Crystal  Symmetry  System  Theory  Remark  Result
Te2SO7  Pmn2_1  O monovacancy, site 2a at 0 0.06 0.09  r2SCAN+rVV10 with HSE06 band edges  further charges may be stable; The perfect crystal gains by a distortion that a defect or a carrier set off in another calculation, so it is probably unstable at 0 K, and these numbers are for the undistorted form  ZPL of the conduction-band-to-defect transition (initial charge state +2) 2.41 eV; reorganization energy for electron capture by the q = +2 defect 1.61 eV; average phonon energy ⟨ħω⟩ for electron trapping at a defect of charge +2 43 meV; lower-bound Huang-Rhys factor for capture of an electron by the defect with charge +2 37.3; classical nonradiative multiphonon (NMP) barrier for electron capture in charge state +2 0.10 eV; emission maximum assuming radiative electron capture by a center of charge +2 0.80 eV
Cu2Al2TeS3  C2  Al antisite on the Cu site  r2SCAN with HSE06 band edges  further charges may be stable  zero-phonon line energy E_ZPL for capture of a hole by the defect with charge 0 1.42 eV; E_rel (h⁺ capture at q = 0) 0.63 eV; mean phonon energy E_ph for capture of a hole by the 0 charge state 33 meV; lower-bound Huang-Rhys factor for capture of a hole by the defect with charge 0 19.2; crossing-point barrier for nonradiative multiphonon hole capture by the center in charge state 0 0.25 eV; PL peak position for radiative hole capture by the 0 charge state 0.79 eV
lithium hafnate  C2/c  Cl incorporated on the O sublattice, site 8f at 0.23 0.42 0.51  r2SCAN with HSE06 band edges  -  zero-phonon line energy E_ZPL for capture of a hole by the defect with charge 0 5.52 eV; E_rel (h⁺ capture at q = 0) 1.31 eV; mean phonon energy E_ph for capture of a hole by the 0 charge state 63 meV; lower-bound Huang-Rhys factor for capture of a hole by the defect with charge 0 20.8; crossing-point barrier for nonradiative multiphonon hole capture by the center in charge state 0 3.37 eV; PL peak position for radiative hole capture by the 0 charge state 4.21 eV
BaPtCl6  C2/c  K on Ba's site  r2SCAN+rVV10 with HSE06 band edges  further charges may be stable  ZPL of the conduction-band-to-defect transition (initial charge state 0) 2.13 eV; reorganization energy for electron capture by the q = 0 defect 0.74 eV; average phonon energy ⟨ħω⟩ for electron trapping at a defect of charge 0 21 meV; lower-bound Huang-Rhys factor for capture of an electron by the defect with charge 0 35.7; classical nonradiative multiphonon (NMP) barrier for electron capture in charge state 0 0.66 eV; emission maximum assuming radiative electron capture by a center of charge 0 1.39 eV
Sr2Bi2O2Se3  C2/m  N incorporated on the O sublattice  r2SCAN with HSE06 band edges  -  ZPL of the conduction-band-to-defect transition (initial charge state 0) 1.37 eV; reorganization energy for electron capture by the q = 0 defect 0.52 eV; average phonon energy ⟨ħω⟩ for electron trapping at a defect of charge 0 24 meV; lower-bound Huang-Rhys factor for capture of an electron by the defect with charge 0 21.4; classical nonradiative multiphonon (NMP) barrier for electron capture in charge state 0 0.34 eV; emission maximum assuming radiative electron capture by a center of charge 0 0.85 eV
CaAgScS3  P2_1/m  H interstitial  r2SCAN with HSE06 band edges  -  ZPL of the conduction-band-to-defect transition (initial charge state 0) 0.79 eV; reorganization energy for electron capture by the q = 0 defect 0.46 eV; average phonon energy ⟨ħω⟩ for electron trapping at a defect of charge 0 48 meV; classical nonradiative multiphonon (NMP) barrier for electron capture in charge state 0 0.06 eV
Li2PdO2  Immm  Pd antisite on the Li site  r2SCAN with HSE06 band edges  -  ZPL of the conduction-band-to-defect transition (initial charge state +1) 1.81 eV; reorganization energy for electron capture by the q = +1 defect 0.36 eV; average phonon energy ⟨ħω⟩ for electron trapping at a defect of charge +1 62 meV; lower-bound Huang-Rhys factor for capture of an electron by the defect with charge +1 5.8; classical nonradiative multiphonon (NMP) barrier for electron capture in charge state +1 1.46 eV; emission maximum assuming radiative electron capture by a center of charge +1 1.45 eV
Sr5Ga6O14  P21/c  interstitial Ga  r2SCAN with HSE06 band edges  further charges may be stable  ZPL of the conduction-band-to-defect transition (initial charge state +2) 2.55 eV; reorganization energy for electron capture by the q = +2 defect 1.68 eV; average phonon energy ⟨ħω⟩ for electron trapping at a defect of charge +2 36 meV; lower-bound Huang-Rhys factor for capture of an electron by the defect with charge +2 47.0; classical nonradiative multiphonon (NMP) barrier for electron capture in charge state +2 0.11 eV; emission maximum assuming radiative electron capture by a center of charge +2 0.86 eV